First-principles data

According to PBE0-D3(BJ)/SMD//B3LYP-D4, Si-Si bond cleavage in Si(SiH₃)(OH)₂-SiH₃ (a cluster model of silicon) by F⁻ in aqueous solution (6 additional explicit water molecules, 1 M etchant, associative mechanism) (remark: this method missed its lab check) has a Gibbs free energy of the reactant complex relative to the separated reactants at 25 °C of -2.0 kJ/mol, a first transition-state free energy referenced to the reactants at infinite separation (silicon–fluorine bond formation, 25 °C) of 38.8 kJ/mol, a G_rel of the 1st intermediate (adduct, T = 25 °C, referenced to separated reactants) of 21.2 kJ/mol, a ΔG‡ of TS2 (Si–Si scission, 25 °C) measured from the separated reactants of 39.2 kJ/mol, a relative Gibbs energy ΔG of INT2 (bond cleaved, incoming group bound to the central atom, 25 °C, separated reactants as zero) of 20.4 kJ/mol and a relative Gibbs energy of the third transition state (hydrogen transfer, 25 °C, separated reactants = 0) of 16.5 kJ/mol.
According to LC-ωPBE-D3(BJ)/SMD//B3LYP-D4, the aqueous cleavage of the Si-N bond of SiF3-N(SiH3)2 (a cluster model of silicon nitride) by H3PO4 (4 further explicit waters, etchant at 1 mol/L, associative path) (remark: this method missed its lab check) has a Gibbs free energy of the reactant complex relative to the separated reactants at 25 °C of 24.5 kJ/mol, a first transition-state free energy referenced to the reactants at infinite separation (silicon–oxygen bond formation, 25 °C) of 26.2 kJ/mol, a G_rel of the 1st intermediate (adduct, T = 25 °C, referenced to separated reactants) of -3.3 kJ/mol, a Gibbs free energy of the second transition state (H transfer) relative to the separated reactants at 25 °C of 26.6 kJ/mol, a ΔG of the second intermediate vs. separated reactants (adduct, 25 °C) of 12.7 kJ/mol and a Gibbs free energy change from the isolated reactants to transition state 3 (silicon–nitrogen bond scission) at 25 °C of 19.2 kJ/mol.
According to LC-ωPBE-D3(BJ)/SMD//B3LYP-D4, the Si-Si bond-breaking attack of HF₂⁻(aq) on the SiF₃-SiH₂OH cluster model of silicon (3 additional explicit water molecules, 1 M etchant, associative mechanism) (remark: this method missed its lab check) has a Gibbs free energy of the reactant complex relative to the separated reactants at 25 °C of 10.7 kJ/mol, a first transition-state free energy referenced to the reactants at infinite separation (silicon–fluorine bond formation, 25 °C) of 13.1 kJ/mol, a G_rel of the 1st intermediate (adduct, T = 25 °C, referenced to separated reactants) of -22.1 kJ/mol, a G(TS2) − G(separated reactants) for the Si–F bond-forming and H-transfer step at 25 °C of 3.3 kJ/mol, a ΔG of the second intermediate vs. separated reactants (adduct, 25 °C) of -5.1 kJ/mol and a TS3 Gibbs energy relative to the reactant asymptote, Si-Si bond rupture, 25 °C of 55.5 kJ/mol.
According to ωB97M-V/C-PCM//B3LYP-D4, F⁻-mediated splitting of Si(GeH₃)(SiH₃)(OH)-GeH₃ (SiGe model cluster) at its Si–Ge bond under aqueous conditions (3 additional explicit water molecules, 1 M etchant, associative mechanism) (remark: this method missed its lab check) has a Gibbs free energy of the reactant complex relative to the separated reactants at 25 °C of 23.2 kJ/mol, a G_rel of the 1st intermediate (adduct, T = 25 °C, referenced to separated reactants) of 20.9 kJ/mol, a relative Gibbs energy ΔG of INT2 (bond cleaved, incoming group bound to the central atom, 25 °C, separated reactants as zero) of 22.1 kJ/mol, a relative Gibbs energy of the third transition state (hydrogen transfer, 25 °C, separated reactants = 0) of 32.6 kJ/mol and a product-complex free energy at 25 °C, referenced to the free reactants of -40.6 kJ/mol.
According to ωB97M-V/SMD//B3LYP-D4, the aqueous cleavage of the Si-O bond of SiH2(GeH3)-OH (a cluster model of SiGe) by HF2⁻ (3 further explicit waters, etchant at 1 mol/L, associative path) (remark: this method missed its lab check) has a Gibbs free energy of the reactant complex relative to the separated reactants at 25 °C of 20.9 kJ/mol, a G_rel of the 1st intermediate (adduct, T = 25 °C, referenced to separated reactants) of 30.4 kJ/mol, a free energy of the second transition state (2 hydrogen transfers) with respect to the isolated reactants at 25 °C of 40.8 kJ/mol, a ΔG of the second intermediate vs. separated reactants (adduct, 25 °C) of 15.2 kJ/mol and a product-complex free energy at 25 °C, referenced to the free reactants of -9.0 kJ/mol.
At the LC-ωPBE-D3(BJ)/SMD//B3LYP-D4 level, the aqueous-phase oxidation of SiH₂(OH)-GeH₃ at its Si-Ge bond by a peracetic acid/HF mixture (SiGe cluster model) (stepwise oxidation by 1 molar preassociated etchant with 3 added explicit waters) (remark: this method missed its lab check) shows a Gibbs free energy of the reactant complex relative to the separated reactants at 25 °C of 21.7 kJ/mol, a ΔG(separated reactants → TS1) for Si-F formation with 5 H transfers at 25 °C of 59.7 kJ/mol, a G_rel of the 1st intermediate (adduct, T = 25 °C, referenced to separated reactants) of 10.1 kJ/mol, a G(TS2) − G(separated reactants) for the Si–O bond-forming and H-transfer step at 25 °C of 77.0 kJ/mol, a ΔG of the second intermediate vs. separated reactants (adduct, 25 °C) of 78.3 kJ/mol and a Gibbs energy of the third transition state relative to the separated reactants (Ge-O forms, Si-Ge breaks and O-O breaks, 25 °C) of 97.5 kJ/mol.
At the ωB97M-V/C-PCM//B3LYP-D4 level, the oxidation of the Si-Si bond in the SiH₃-SiH₃ cluster (a model for silicon) by the HO₂⁻ anion in aqueous medium (without extra explicit H₂O, c(etchant) = 1 mol/L, stepwise oxidation route) (remark: this method missed its lab check; with so few waters the separated reactants lie too high, so the etchant seems too reactive) shows a Gibbs free energy of the reactant complex relative to the separated reactants at 25 °C of 26.9 kJ/mol, a first transition-state free energy referenced to the reactants at infinite separation (silicon–oxygen bond formation, 25 °C) of 30.8 kJ/mol, a relative Gibbs free energy of Int1 (bond unbroken, 25 °C, separated reactants = 0) of -34.1 kJ/mol, a ΔG of TS2 relative to the separated reactants (Si–O formation and Si–O cleavage, 25 °C) of 4.2 kJ/mol, a ΔG of the second intermediate vs. separated reactants (adduct, 25 °C) of -34.6 kJ/mol and a Gibbs energy of the third transition state relative to the separated reactants (Si-O forms, Si-Si breaks and O-O breaks, 25 °C) of -10.5 kJ/mol.
According to PBE0-D3(BJ)/SMD//B3LYP-D4, the bond-cleaving attack of water, assisted by H₃PO₄, on the Si–O bond of the SiON cluster model Si(OH)₃-OSi(NH₂)₃ in the aqueous phase (3 additional explicit water molecules, 1 M etchant, associative mechanism) (remark: this method missed its lab check) has a Gibbs free energy of the reactant complex relative to the separated reactants at 25 °C of -29.6 kJ/mol, a ΔG(separated reactants → TS1) for Si-O formation with 2 H transfers at 25 °C of 33.9 kJ/mol, a G_rel of the 1st intermediate (adduct, T = 25 °C, referenced to separated reactants) of 30.8 kJ/mol, a ΔG of the second intermediate vs. separated reactants (adduct, 25 °C) of 61.7 kJ/mol and a product-complex free energy at 25 °C, referenced to the free reactants of -19.8 kJ/mol.
According to PBE0-D3(BJ)/SMD//B3LYP-D4, the aqueous oxidation of the Ge-H bond of GeH2(GeH3)-H (a cluster model of germanium) by H2O2 with F⁻ (3 extra waters included explicitly, relative to the preassociated etchant at 1 M, single-step oxidation path) (remark: this method missed its lab check) has a Gibbs free energy of the reactant complex relative to the separated reactants at 25 °C of 21.3 kJ/mol, a transition-state Gibbs free energy relative to separated reactants, Ge-O and H-O formation, Ge-H and O-O cleavage and H transfer at 25 °C of 134.7 kJ/mol and a product-complex free energy at 25 °C, referenced to the free reactants of -334.5 kJ/mol.
At the ωB97M-V/C-PCM//B3LYP-D4 level, the cleavage of the Al–O bond by H₂O₂ (O–O bond retained) in water for the AlF₂(H₂O)-OAl(OH)₂(H₂O) cluster model of Al₂O₃ (3 extra explicit H2O, [etchant] = 1 M, incoming ligand coordinates to the metal first) (remark: this method missed its lab check; includes the metal's uptake of water; the metal may hold too few waters; forms with a further bridge, which can be much lower, were left out) shows a Gibbs free energy of the reactant complex relative to the separated reactants at 25 °C of -44.1 kJ/mol, a G(first intermediate) − G(separated reactants) at 25 °C (intermediate with the bond intact and a new non-water group on the metal) of -45.2 kJ/mol, a free energy of the second transition state (2 hydrogen transfers) with respect to the isolated reactants at 25 °C of -13.1 kJ/mol, a free energy of intermediate 2, with the bond unbroken and a new non-aqua ligand on the metal centre, relative to the isolated reactants at 25 °C of -32.0 kJ/mol and a Gibbs free energy change from the isolated reactants to transition state 3 (aluminum–oxygen bond scission) at 25 °C of 12.7 kJ/mol.
At the ωB97M-V/C-PCM//B3LYP-D4 level, Zr-O bond breaking by HF₂⁻(aq) in ZrO₂ modeled as a Zr(OH)₃-OZr(OH)₃ cluster (2 extra explicit H2O, [etchant] = 1 M, incoming ligand coordinates to the metal first) (remark: this method missed its lab check; includes the metal's uptake of water; the metal may hold too few waters; forms with a further bridge, which can be much lower, were left out) shows a Gibbs free energy of the reactant complex relative to the separated reactants at 25 °C of -54.5 kJ/mol, a first transition-state free energy referenced to the reactants at infinite separation (zirconium–fluorine bond formation, 25 °C) of -51.9 kJ/mol, a G(first intermediate) − G(separated reactants) at 25 °C (intermediate with the bond intact and a new non-water group on the metal) of -124.7 kJ/mol, a ΔG_TS2 relative to the free reactants (Zr-F bond forming, T = 25 °C) of -119.5 kJ/mol, a free energy of intermediate 2, with the bond unbroken and a new non-aqua ligand on the metal centre, relative to the isolated reactants at 25 °C of -194.9 kJ/mol and a relative Gibbs energy of the third transition state (hydrogen transfer, 25 °C, separated reactants = 0) of -137.9 kJ/mol.
At the PBE0-D3(BJ)/SMD//B3LYP-D4 level, the aqueous cleavage of the Ge-Ge bond of GeH2-Ge on an edge of a ten-atom cage cut from germanium and capped with H, as on a (100) face (a cluster model of germanium) by water (3 further explicit waters, in pure water, direct path with no adduct) (remark: this method missed its lab check) shows a Gibbs free energy of the reactant complex relative to the separated reactants at 25 °C of 15.0 kJ/mol, a free energy of the first intermediate with respect to the isolated reactants, bond cleaved and a new group attached to the central atom, 25 °C of 146.7 kJ/mol, a relative Gibbs energy ΔG of INT2 (bond cleaved, incoming group bound to the central atom, 25 °C, separated reactants as zero) of 141.5 kJ/mol, a relative Gibbs energy of the third transition state (hydrogen transfer, 25 °C, separated reactants = 0) of 143.2 kJ/mol and a product-complex free energy at 25 °C, referenced to the free reactants of 60.4 kJ/mol.
According to PBE0-D3(BJ)/SMD//B3LYP-D4, the aqueous reaction Si(OH)₃-NH₂ + OH⁻ (Si–N scission, SiN_x cluster model) (6 additional explicit water molecules, 1 M etchant, associative mechanism) (remark: this method missed its lab check) has a Gibbs free energy of the reactant complex relative to the separated reactants at 25 °C of -21.1 kJ/mol, a ΔG(separated reactants → TS1) for Si-O formation with 2 H transfers at 25 °C of 32.2 kJ/mol, a ΔG(separated reactants → intermediate adduct) at 25 °C of -8.8 kJ/mol, a Gibbs free energy of TS2 (Si–N bond cleavage) relative to the separated reactants at 25 °C of -3.0 kJ/mol and a product-complex free energy at 25 °C, referenced to the free reactants of -64.0 kJ/mol.
At the ωB97M-V/SMD//B3LYP-D4 level, the aqueous oxidation of the Si-H bond of SiH(CH3)2-H (a cluster model of hydrogen-rich SiC or SiCO) by H2O2 (3 further explicit waters, etchant at 1 mol/L, one-step oxidation) (remark: this method missed its lab check) shows a Gibbs free energy of the reactant complex relative to the separated reactants at 25 °C of 27.8 kJ/mol, a free-energy barrier from the separated reactants for formation of the Si–O and H–O bonds with cleavage of the Si–H and O–O bonds at 25 °C of 147.8 kJ/mol and a product-complex free energy at 25 °C, referenced to the free reactants of -412.7 kJ/mol.
At the ωB97M-V/SMD//B3LYP-D4 level, the aqueous cleavage of the Si-O bond of Si(OH)F2-OSiH3 (a cluster model of SiO2) by H3PO4 (2 further explicit waters, etchant at 1 mol/L, associative path) (remark: this method missed its lab check) shows a Gibbs free energy of the reactant complex relative to the separated reactants at 25 °C of 6.6 kJ/mol, a first transition-state free energy referenced to the reactants at infinite separation (silicon–oxygen bond formation, 25 °C) of 20.9 kJ/mol, a G_rel of the 1st intermediate (adduct, T = 25 °C, referenced to separated reactants) of 15.4 kJ/mol, a ΔG of the second intermediate vs. separated reactants (adduct, 25 °C) of 46.7 kJ/mol and a product-complex free energy at 25 °C, referenced to the free reactants of 32.6 kJ/mol.
According to ωB97M-V/C-PCM//B3LYP-D4, the aqueous cleavage of the In-N bond of InCl2(H2O)-NHIn(OH)2(H2O) (a cluster model of InN) by HCl (3 further explicit waters, etchant at 1 mol/L, its parts already together, a path on which the metal first binds the new group) (remark: this method missed its lab check; includes the metal's uptake of water; the metal may hold too few waters; forms with a further bridge, which can be much lower, were left out) has a Gibbs free energy of the reactant complex relative to the separated reactants at 25 °C of -100.4 kJ/mol, a first transition-state free energy referenced to the reactants at infinite separation (indium–chlorine bond formation, 25 °C) of -92.3 kJ/mol, a Gibbs free energy change from the separated reactants to the bond-intact intermediate bearing a new non-water ligand on the metal center at 25 °C of -110.2 kJ/mol, a free energy at 25 °C of the transition state TS2 for In–N cleavage with 2-fold H transfer relative to the reactants at infinite separation of -40.1 kJ/mol and a product-complex free energy at 25 °C, referenced to the free reactants of -125.5 kJ/mol.
At the r2SCAN-D4/SMD//B3LYP-D4 level, the oxidation of the Si-Si bond in the SiF₃-Si(SiH₃)(GeH₃)₂ cluster (a model for SiGe) by CH3C(O)OOH in aqueous medium (3 extra explicit H2O, [etchant] = 1 M, multistep oxidation pathway) (remark: this method missed its lab check) shows a Gibbs free energy of the reactant complex relative to the separated reactants at 25 °C of 24.7 kJ/mol, a G_rel of the Si–O bond-forming, H-transfer transition state TS1 (25 °C, zero at separated reactants) of 31.0 kJ/mol, a ΔG(separated reactants → intermediate adduct) at 25 °C of 16.5 kJ/mol, a ΔG‡ of TS2 for Si–O formation with Si–Si cleavage, O–O cleavage and H transfer at 25 °C, measured from the separated reactants of 2.8 kJ/mol and a product-complex free energy at 25 °C, referenced to the free reactants of -483.0 kJ/mol.
At the PBE0-D3(BJ)/SMD//B3LYP-D4 level, the aqueous cleavage of the Mo-O bond of MoO2(OH)-OMoO2OH (a cluster model of MoO3) by acid hydrolysis with H3O⁺ (3 further explicit waters, etchant at 1 mol/L, hydrolysis) (remark: this method missed its lab check; includes the metal's uptake of water; the metal may hold too few waters; forms with a further bridge, which can be much lower, were left out) shows a Gibbs free energy of the reactant complex relative to the separated reactants at 25 °C of 27.4 kJ/mol, a relative Gibbs free energy of the Mo–O cleavage TS at 25 °C (separated reactants = 0) of 66.7 kJ/mol and a product-complex free energy at 25 °C, referenced to the free reactants of 63.2 kJ/mol.
At the ωB97M-V/SMD//B3LYP-D4 level, the aqueous cleavage of the Si-O bond of Si(CH3)2-O in the ring Si(CH3)2O(SiH2O)3 (a cluster model of a low-k organosilicate) by water (3 further explicit waters, in pure water, direct path with no adduct) (remark: this method missed its lab check) shows a Gibbs free energy of the reactant complex relative to the separated reactants at 25 °C of 25.3 kJ/mol, a Gibbs energy of activation Δ‡G at 25 °C referenced to the separated reactants (Si–O bond making and breaking, 4 hydrogen transfers) of 130.7 kJ/mol and a product-complex free energy at 25 °C, referenced to the free reactants of 31.9 kJ/mol.
According to r2SCAN-D4/SMD//B3LYP-D4, F⁻-mediated splitting of SiH₂(GeH₃)-GeH₃ (SiGe model cluster) at its Si–Ge bond under aqueous conditions (6 additional explicit water molecules, 1 M etchant, associative mechanism) (remark: this method missed its lab check) has a Gibbs free energy of the reactant complex relative to the separated reactants at 25 °C of 16.9 kJ/mol, a first transition-state free energy referenced to the reactants at infinite separation (silicon–fluorine bond formation, 25 °C) of 50.3 kJ/mol, a G_rel of the 1st intermediate (adduct, T = 25 °C, referenced to separated reactants) of 44.2 kJ/mol, a relative Gibbs energy ΔG of INT2 (bond cleaved, incoming group bound to the central atom, 25 °C, separated reactants as zero) of 75.8 kJ/mol, a G_rel of intermediate 3 (bond cleaved, new substituent on the central atom, 25 °C, zero at isolated reactants) of 70.3 kJ/mol and a Gibbs free energy of the fourth transition state (H transfer) relative to the separated reactants at 25 °C of 72.5 kJ/mol.
According to ωB97M-V/C-PCM//B3LYP-D4, the wet-etch step in which HCl in water breaks the Sn-O bond of the SnO₂ cluster model Sn(OH)F₂-OSn(OH)₃ (extra explicit H2O: 3, etchant: 1 mol/L, preassociated, pathway: metal binds incoming ligand first) (remark: this method missed its lab check; includes the metal's uptake of water; the metal may hold too few waters; forms with a further bridge, which can be much lower, were left out) has a Gibbs free energy of the reactant complex relative to the separated reactants at 25 °C of -130.6 kJ/mol, a first transition-state free energy referenced to the reactants at infinite separation (tin–chlorine bond formation, 25 °C) of -112.5 kJ/mol, a Gibbs free energy change from the separated reactants to the bond-intact intermediate bearing a new non-water ligand on the metal center at 25 °C of -199.0 kJ/mol, a Gibbs free energy of TS2 (Sn–O bond cleavage) relative to the separated reactants at 25 °C of -136.2 kJ/mol and a product-complex free energy at 25 °C, referenced to the free reactants of -156.0 kJ/mol.
According to ωB97M-V/SMD//B3LYP-D4, the aqueous reaction Si(NHSiH₃)(NH₂)₂-NHSiH₃ + H₂F₃⁻ (Si–N scission, SiN_x cluster model) (3 additional explicit water molecules, 1 M etchant, associative mechanism) (remark: this method missed its lab check) has a Gibbs free energy of the reactant complex relative to the separated reactants at 25 °C of -0.2 kJ/mol, a first transition-state free energy referenced to the reactants at infinite separation (silicon–fluorine bond formation, 25 °C) of 20.8 kJ/mol, a G_rel of the 1st intermediate (adduct, T = 25 °C, referenced to separated reactants) of -43.3 kJ/mol, a free energy of the second transition state (2 hydrogen transfers) with respect to the isolated reactants at 25 °C of -21.8 kJ/mol, a ΔG of the second intermediate vs. separated reactants (adduct, 25 °C) of -56.0 kJ/mol and a Gibbs energy ΔG of transition state 3 (silicon–fluorine bond formation) at 25 °C with respect to the reactants at infinite separation of -14.1 kJ/mol.
According to PBE0-D3(BJ)/SMD//B3LYP-D4, the aqueous cleavage of the Si-Si bond of Si(OH)-Si at a corner of a ten-atom cage cut from silicon and capped with H, as on a (111) face (a cluster model of silicon) by water (helped by H3PO4) (3 additional explicit water molecules, 1 M etchant, associative mechanism) (remark: this method missed its lab check) has a Gibbs free energy of the reactant complex relative to the separated reactants at 25 °C of 1.3 kJ/mol, a G_rel of the Si–O bond-forming, H-transfer transition state TS1 (25 °C, zero at separated reactants) of 84.9 kJ/mol, a G_rel of the 1st intermediate (adduct, T = 25 °C, referenced to separated reactants) of 84.3 kJ/mol, a relative Gibbs energy ΔG of INT2 (bond cleaved, incoming group bound to the central atom, 25 °C, separated reactants as zero) of 98.6 kJ/mol and a product-complex free energy at 25 °C, referenced to the free reactants of -33.1 kJ/mol.
According to LC-ωPBE-D3(BJ)/SMD//B3LYP-D4, F⁻-mediated splitting of TaO(OH)₂-OTaO(OH)₂ (Ta₂O₅ model cluster) at its Ta–O bond under aqueous conditions (3 extra explicit H2O, [etchant] = 1 M, incoming ligand coordinates to the metal first) (remark: this method missed its lab check; includes the metal's uptake of water; the metal may hold too few waters; forms with a further bridge, which can be much lower, were left out) has a Gibbs free energy of the reactant complex relative to the separated reactants at 25 °C of -62.1 kJ/mol, a first transition-state free energy referenced to the reactants at infinite separation (tantalum–fluorine bond formation, 25 °C) of -52.7 kJ/mol, a Gibbs free energy change from the separated reactants to the bond-intact intermediate bearing a new non-water ligand on the metal center at 25 °C of -111.6 kJ/mol and a Gibbs free energy of TS2 (Ta–O bond cleavage) relative to the separated reactants at 25 °C of -47.2 kJ/mol.
According to ωB97M-V/SMD//B3LYP-D4, the aqueous cleavage of the Si-N bond of Si(SiH3)3-NHSiH3 (a cluster model of silicon-rich nitride) by HF with H3O⁺ (3 more waters included explicitly, 1 mol dm⁻³ etchant with its components already associated, proceeds associatively) (remark: this method missed its lab check) has a Gibbs free energy of the reactant complex relative to the separated reactants at 25 °C of 11.8 kJ/mol, a ΔG(separated reactants → TS1) for Si-F formation with 2 H transfers at 25 °C of 12.7 kJ/mol, a ΔG(separated reactants → intermediate adduct) at 25 °C of -5.6 kJ/mol and a product-complex free energy at 25 °C, referenced to the free reactants of -44.5 kJ/mol.
According to ωB97M-V/SMD//B3LYP-D4, the wet-etch step in which H₃PO₄ in water breaks the Ti-O bond of the TiO₂ cluster model Ti(OH)₃-OTi(OH)₃ (+1 explicit H₂O, etchant 1 mol/L, metal coordinates the incoming group first) (remark: this method missed its lab check; includes the metal's uptake of water; the metal may hold too few waters; forms with a further bridge, which can be much lower, were left out) has a Gibbs free energy of the reactant complex relative to the separated reactants at 25 °C of -6.8 kJ/mol, a first transition-state free energy referenced to the reactants at infinite separation (titanium–oxygen bond formation, 25 °C) of -3.9 kJ/mol, a G(first intermediate) − G(separated reactants) at 25 °C (intermediate with the bond intact and a new non-water group on the metal) of -44.5 kJ/mol, a Gibbs free energy of the second transition state (H transfer) relative to the separated reactants at 25 °C of 3.8 kJ/mol, a free energy of intermediate 2, with the bond unbroken and a new non-aqua ligand on the metal centre, relative to the isolated reactants at 25 °C of -19.8 kJ/mol and a Gibbs energy ΔG of transition state 3 (titanium–oxygen bond formation) at 25 °C with respect to the reactants at infinite separation of 0.6 kJ/mol.
At the ωB97M-V/SMD//B3LYP-D4 level, the aqueous cleavage of the Si-N bond of Si(OPO(OH)2)(OH)2-NHSiH3 (a cluster model of nitride in phosphoric acid) by H2F3⁻ (3 additional explicit water molecules, 1 M etchant, associative mechanism) (remark: this method missed its lab check) shows a Gibbs free energy of the reactant complex relative to the separated reactants at 25 °C of -11.6 kJ/mol, a G_rel of the Si–F bond-forming, H-transfer transition state TS1 (25 °C, zero at separated reactants) of 5.8 kJ/mol, a ΔG(separated reactants → intermediate adduct) at 25 °C of -50.8 kJ/mol, a Gibbs free energy of TS2 (Si–N bond cleavage) relative to the separated reactants at 25 °C of -43.7 kJ/mol and a product-complex free energy at 25 °C, referenced to the free reactants of -86.6 kJ/mol.